Simulation summary

With TASK, we obtain for the orthorhombic CuSbSe (010) surface [Pnma] (film thickness 8.2 Å) a theoretical band gap of 0.0 eV. Calculations on the orthorhombic Ti3Mo2Pt (010) surface [Cmmm] (film thickness 19.9 Å) with DFT-PBEsol yield a theoretical band gap of 0.0 eV. With DFT-HSE06, we obtain for monoclinic Ca2PdNiAs4 [Pm] a theoretical band gap of 0.0 eV. Calculations on monoclinic ordered ZrI2Br0.5Cl0.5 [Pm] with HSE06+D3 yield a theoretical band gap of 1.0 eV. With EV93, we obtain for the monoclinic Cd3Zn3S4Se2 (100) surface [C2] (film thickness 12.1 Å) a theoretical band gap of 2.2 eV. Calculations on the (100) surface of CoPSe [P21/c] (5.5 Å film) with DFT-HSE06 yield a theoretical band gap of 0.8 eV. Calculations on the orthorhombic Zr2Co2Sn (100) surface [Cmmm] (film thickness 5.8 Å) with DFT-r2SCAN yield a theoretical band gap of 0.0 eV. Calculations on the Hf2AlC MAX phase (11-20) surface [P63/mmc] (film thickness 8.1 Å) with DFT-HSE06 yield a theoretical band gap of 0.0 eV. Calculations on the monoclinic SbGaS2Te (010) surface [Cc] (film thickness 18.6 Å) with DFT-HSE06 yield a theoretical band gap of 1.5 eV. Calculations on monoclinic ordered Hg0.4Mg0.6S0.2Te0.4Se0.4 [Pm] with DFT (LDA) yield a theoretical band gap of 0.0 eV. Calculations on a thin (0001)-oriented layer of V2Ru (parent-cubic {111} orientation, thickness of about 13 Å, with replacement of the outermost vanadium by niobium) with DFT-PBEsol yield a theoretical band gap of 0.0 eV. Calculations on the cubic Li2NiIn (110) surface [F-43m] (film thickness 10.8 Å) with WC yield a theoretical band gap of 0.0 eV. Calculations on triclinic ordered SbTeSe0.5S0.5 [P-1] with PBEsol+D3 yield a theoretical band gap of 0.0 eV. Calculations on triclinic ordered Ba0.25Sr0.75SbH [P1] with DFT-HSE06 yield a theoretical band gap of 0.4 eV. With BLYP, we obtain for the orthorhombic IrGaGe2 (110) surface [Cmcm] (film thickness 7.1 Å) a theoretical band gap of 0.0 eV. With DFT-HSE06, we obtain for the monoclinic Bi3InS6 (010) surface [P21/m] (film thickness 4.0 Å) a theoretical band gap of 2.2 eV. With DFT (LDA), we obtain for the trigonal Pb2SnSSe2 (11-20) surface [P-3m1] (film thickness 6.3 Å) a theoretical band gap of 0.0 eV. With DFT-r2SCAN, we obtain for the orthorhombic SnGe2 (001) surface [Imma] (H-terminated 12.0 Å slab) a theoretical band gap of 0.3 eV. Calculations on the orthorhombic VMo3 (010) surface [Immm] (film thickness 8.7 Å) with HSE12s yield a theoretical band gap of 0.0 eV. Calculations on the orthorhombic ordered PtGe0.5Sn0.5 (100) surface [Pmmn] (film thickness 11.9 Å) with r2SCAN+rVV10 yield a theoretical band gap of 0.0 eV. With DFT-HSE06, we obtain for orthorhombic ZnInNO [Pmc21] a theoretical band gap of 1.1 eV. Calculations on the wurtzite magnesium monosulfide (11-20) surface [P63mc] (film thickness 18.1 Å) with DFT-HSE06 yield a theoretical band gap of 4.5 eV. Calculations on the monoclinic ordered Hg0.5Zn0.5S (010) surface [Cm] (film thickness 3.9 Å) with DFT-HSE06 yield a theoretical band gap of 2.8 eV. Calculations on tetragonal BeNaAgSiSe4 [I-4] with GW (G0W0@r2SCAN) yield a theoretical band gap of 2.9 eV. Calculations on K2SCl4Br2 [I4/m] with DFT-PBEsol yield a theoretical band gap of 1.7 eV. Calculations on the hexagonal LaC8 (10-11) surface [P6/mmm] (film thickness 9.5 Å) with TM yield a theoretical band gap of 0.0 eV. With r2SCANh, we obtain for triclinic ordered AgAl0.75Ga0.25Se2 [P1] a theoretical band gap of 2.2 eV. Calculations on triclinic Zr3GeS2Se6 [P1] with r2SCAN+D3(BJ) yield a theoretical band gap of 0.0 eV. With DFT-HSE06, we obtain for the tetragonal YTi2Al4 (100) surface [I4/mmm] (film thickness 10.3 Å) a theoretical band gap of 0.0 eV. With SCAN+rVV10, we obtain for the monoclinic ordered Cd0.6Hg0.4Se0.4Te0.6 (010) surface [Cm] (film thickness 4.5 Å) a theoretical band gap of 1.7 eV. Calculations on orthorhombic ordered Zr2Se0.25S0.75 [Imm2] with DFT-PBEsol yield a theoretical band gap of 0.0 eV. With DFT-HSE06, we obtain for the orthorhombic Ca2CdAsSb (100) surface [Cmc21] (film thickness 4.4 Å) a theoretical band gap of 0.8 eV.